DFT results

Q: What does rev-vdW-DF2 give for the reaction CCH2CHCH(O)CHC* → CHCH(O)CHC* + CH2C* on Ru(0001) (remark: not checked against measurements)?
A: The reaction energy with each species adsorbed separately is 0.01 eV.

Task: estimate the optB88-vdW//rev-vdW-DF2 result for the reaction CH3C(CH3)CH3* → CH3C(CH2)CH3* + H* on Ru/Si-terminated CsCl-type RuSi(110) (remark: the same calculation in rev-vdW-DF2 missed its lab check).
Answer: intrinsic activation energy of the surface step, from the adsorbed reactant 0.66 eV

Task: estimate the PBEsol result for the band of the antisymmetric Si-H stretch of SiH3 bonded to Ge (one mode per cell) at the reacting site before the step SiH3* → SiH* + H2(g) (at two bonded surface atoms (Ge-SiH3 and Ge-H)) on Ge(110) slab with H atoms on the remaining surface sites (supercell cross-section 1.4 nm²) (remark: not checked against measurements).
Answer: IR band intensity per simulation cell (electric field along the surface normal) 0.0 km/mol

Task: estimate the TASK on r2SCAN geometries result for 3C-SiC (F-43m) with Ge on 0.926% of the C sites (4.5×10²⁰ cm⁻³) (periodic array of neutral dopants, at the undoped r2SCAN lattice, no spin-orbit coupling) (remark: not checked against measurements).
Answer: ratio of doped to pristine conduction band velocity where EF would lie with one electron per dopant, corrected for the array's zone folding 1, spectral weight retained by the unfolded CB at the energy that one electron per dopant would fill it to 96 %, relative Ge weight in conduction-band states at the one-electron-per-dopant filling level 1.0 % and projected weight of the undoped conduction band on the atom to be replaced, at the level one electron per dopant would reach 0.3 %

Task: estimate the r2SCAN on HSE06 geometries result for the O_N-H_i complex in sinoite (Si2N2O) (charge -1, spin 1/2, about C1 symmetry, nucleus: N with 3 Si at 1.72 to 1.81 Å, 3.58 Å from the atom with the most spin) (remark: this charge is never the stable one).
Answer: e²Qq/h (¹⁴N) -2.36 MHz and site spin magnetisation (Voronoi-cell integration) 0.029 electrons

Task: estimate the HSE06 result for an O vacancy (charge +1; the missing O was bonded to 3 In and 2 Zn; nearest metals Zn at 1.8 Å, In at 2.2 Å, In at 2.4 Å, Zn at 2.5 Å and In at 2.7 Å) in amorphous In-Zn oxide (In:Zn = 1:2) (remark: not checked against measurements; a learned potential made the glass; it may ionize in a larger cell).
Answer: energy relative to the average of the states with one more and one fewer electron (positive means this form is never stable) 1.08 eV

Q: What does HSE06 ΔSCF give for an O atom (bonded to 4 In at 2.13 to 2.23 Å; 7.5 Å into the bixbyite In2O3 from the interface) in a stack of amorphous Al2O3 on cubic bixbyite In2O3(001) (remark: atoms' shifts narrowly missed their lab check; one small model of the interface)?
A: The core-level O 1s binding-energy shift (relative to the mean line inside the bixbyite In2O3) is 0.00 eV.

Task: estimate the r2SCAN+rVV10 result for a full inhibitor layer of (dimethylamino)trimethylsilane (bound by SiMe3(NMe2) + H* → SiC3H9* + C2H7N) on native cobalt oxide, modelled as wurtzite CoO(0001) with 5.7 bridging OH/nm² (1.40 nm² surface unit cell, packing density 2.8 molecules/nm²) (remark: this method missed its lab check on layers' densities and losses; this layer may not form).
Answer: layer-averaged reaction energy per molecule -1.06 eV and reaction energy for reinstating the most weakly bound molecule in the layer -1.24 eV

Task: estimate the r2SCAN result for Se vacancy at an intrinsic stacking fault on the (111) plane of ZnSe (F-43m, No. 216) (charge state 0) (remark: not checked against measurements).
Answer: segregation energy at the site closest to the fault plane (negative = bound) -0.001 eV and segregation energy at the lowest-energy site near the fault (negative = bound) -0.026 eV

Q: What does r2SCAN give for Fe_i in B3 AlP?
A: The iron Bader net charge at a total defect charge of +2 is 0.71 e, the iron Bader net charge at a total defect charge of +1 is 0.49 e and the iron Bader net charge at a total defect charge of 0 is 0.19 e.

Q: What does PBEsol give for the solute Cd on the (111) surface of Ni (Fm-3m) (unreconstructed, with the B step (close-packed, with a triangular microfacet), on the vicinal (332) surface with terraces 11.3 Å wide, one Cd per 7.3 Å of step) (remark: not checked against measurements)?
A: The step-edge binding energy Eb (most favourable terrace site to most favourable step site, positive for attraction to the step) is 0.37 eV, the shift in step-edge energy per unit length for terrace-to-step transfer of cadmium is -50 meV/Å, the log10 of the step-to-terrace site occupancy ratio (most stable site of each, dilute Boltzmann estimate at 25 °C) is 6.2, the log10 of the step-to-terrace site occupancy ratio (most stable site of each, dilute Boltzmann estimate at 200 °C) is 3.9 and the log10 of the step-to-terrace site occupancy ratio (most stable site of each, dilute Boltzmann estimate at 400 °C) is 2.8.

Task: estimate the HISS result for Sb on Si's site next to interstitial H in zinc-blende SiGe (F-43m) (an ordered alloy, net spin 0 μB at charge +2 and 1 μB at charge +1, in a metastable form at charge +1) (remark: one charge is never the lowest (negative U); the pair isn't bound at some charges; this method missed its lab check).
Answer: (2+/+) CTL above the VBM 0.76 eV and (2+/+) CTL below the CBM 0.59 eV

Task: estimate the r2SCAN result for an O atom (bonded to 1 Ga and 2 Zn; 1.73 Å from the defect) at interstitial H (charge +1; as a hydroxyl; nearest metals Zn at 2.4 Å, Zn at 2.5 Å, Zn at 2.7 Å, Ga at 2.9 Å and In at 2.9 Å) in amorphous In-Ga-Zn oxide (In:Ga:Zn = 1:3:6) (remark: such values missed their lab check; a learned potential made the glass).
Answer: electric quadrupole coupling constant C_Q of the O-17 nucleus -4.08 MHz and EFG asymmetry parameter η 0.32

Q: What does r2SCAN give for H-for-O substitution in the Mo(110)/a-SiO2/Mo(110) stack (excess O: 1.8 nm⁻²) (1.1 angstrom from the electrode's outer atomic plane at interface no. 1, bonding partners 2 Mo and 1 Si, 8.9×10¹³ per square centimetre) (remark: one site in one model; the defect moves or rebonds away from this site; includes a wider rearrangement of the stack; not checked against measurements)?
A: The ΔEf at the gate-electrode Fermi level, H2 and O2 molecules as references is 3.71 eV.

Q: What does r2SCAN give for a Ga atom (neighbours O at 1.79, 1.84, 1.87 and 1.92 Å; nearest metal Ga at 3.16 Å; 2.33 Å from the defect) at interstitial H (charge +1; as a hydroxyl; nearest metals Ga at 2.3 Å, In at 2.7 Å, In at 2.8 Å, Ga at 2.8 Å and In at 3.0 Å) in amorphous InGaZnO4 (remark: not checked against measurements; a learned potential made the glass; without the cell's charged background, about 0.2 eV higher per unit of positive charge; with the core hole its sign may differ)?
A: The initial-state gallium 1s core-electron binding energy minus its mean value in the film without defects is 0.25 eV and the Ga 1s binding energy shift in the initial-state approximation, relative to the same atom without the defect is 0.38 eV.

Q: What does r2SCAN give for In at the Σ3 (111)[1-10] symmetric tilt grain boundary in bcc Mo (substituting on the most compressed Mo site, one solute atom per 0.69 nm²) (remark: this method missed its lab check)?
A: The E_seg vs. substitutional solute in bulk Mo (E_seg < 0: segregation favored) is -0.10 eV.

Q: What does HISS give for a regular Si-Si bond with added 2 F near the interface of SiO2 on Si(001) (model 2) (at a depth of 1.9 Å in the Si from interface 1) (remark: one site in one model; a metastable level in HSE06; the defect moves or rebonds away from this site; the same calculation in HSE06 missed its lab check)?
A: The +2/+1 trap level above the silicon valence band edge is 1.01 eV.

Task: estimate the HSE06 result for S_Se substitutional impurity in free-standing monolayer SnSe with a puckered honeycomb lattice (remark: the defect holds the carrier little better than the perfect sheet does; such values missed their lab check).
Answer: (0/2-) CTL above the VBM 1.82 eV, (0/2-) CTL below the CBM -0.22 eV and vacuum-referenced (0/-2) charge transition level -2.95 eV

Task: estimate the B2GP-PLYP-D3(BJ)//ωB97X-D3(BJ) result for the gas-phase ion-pair formation e⁻ + GeMe3(NHtBu) → GeMe3⁻ + NHtBu⁺ (rearranged) + e⁻ (remark: not checked against measurements).
Answer: 0 K thermochemical limit for the reaction 7.32 eV

Q: What does PBEsol give for an individual ruthenium atom adsorbed on Cu(100) with 1/4 ML of ruthenium embedded in the first atomic layer (remark: the added element's arrangement is assumed)?
A: The ΔEex (exchange with a surface atom) is -0.910 eV.

Q: What does optB88-vdW//rev-vdW-DF2 give for the overall reaction MoCl5(g) + (13/2) SiHCl3(g) = MoSi2(s) + (9/2) SiCl4(g) + (13/2) HCl(g) (remark: this method missed its lab check, putting depositions too far uphill)?
A: The electronic energy of reaction is 1.21 eV, the free energy of reaction, ΔGr, at 200 °C and a partial pressure of 1 bar for each gas is -0.50 eV, the free energy of reaction, ΔGr, at 300 °C and a partial pressure of 1 bar for each gas is -0.84 eV and the free energy of reaction, ΔGr, at 400 °C and a partial pressure of 1 bar for each gas is -1.17 eV.

Task: estimate the r2SCAN result for W_i in monoclinic HfO2 (ground-state configuration along the migration path) (remark: a rival form or path lies close; a doubtful electronic state; not checked against measurements).
Answer: P_min (q = +2, EF at VBM), lowest principal value of the elastic dipole tensor Pij (P > 0 for expansion) 9.1 eV, second-largest principal value of the elastic dipole tensor Pij at q = +2 with the Fermi level at the valence band edge (positive sign for expansion) 20.7 eV and highest principal component of the elastic dipole tensor, P_max (charge state +2, Fermi level at the valence band maximum, positive for expansion of the host) 23.3 eV

Task: estimate the PBE0-D3(BJ) result for the gas-phase reaction AlMe2Cl(PMe3) → AlMe2Cl + PMe3.
Answer: reactant Al-P distance to the leaving group 2.462 Å, total bond order to the leaving ligand (Wiberg-Mayer analysis) 0.58, inverse compliance constant of the breaking bond 88 N/m, atoms-in-molecules (AIM) charge on the leaving ligand in the reactant 0.05 e and electronic dissociation energy to unrelaxed fragments 158 kJ/mol

Q: What does r2SCAN give for F_C in 3C-SiC (F-43m, No. 216) (global-minimum configuration found for each charge state) (remark: not checked against measurements)?
A: The (3+/2+) CTL above the VBM is 0.67 eV, the pressure dependence of the (+3/+2) level above EV, d(ET − EV)/dP is 3 meV/GPa and the pressure coefficient of the (+3/+2) transition level relative to the conduction band, as depth below the CBM is -6 meV/GPa.